Compound, Symmetry, System, Functional, Remark, Result
SbSe2, C2/m, -, TM, doubtful: it includes the strain energy of another functional's geometry, energy of formation -0.24 eV/atom
Zn4SSeTe2, R3m, "Se-site I (site 2 of 2), 1 in 6", optPBE-vdW, doubtful: it includes the strain energy of another functional's geometry, substitution energy 1.17 eV
ZrCuAl2, P4/mmm, -, hybrid DFT (HSE06), -, density of states within about 0.4 eV of the Fermi level 0.302 states/eV per atom
VNiSi(010) surface, Pnma, 3.5 Å film, BEEF-vdW, -, density of states within about 0.2 eV of the Fermi level 0.836 states/eV per atom; spin polarisation near the Fermi level -3.16 %; largest spin moment on one atom 0.726 μB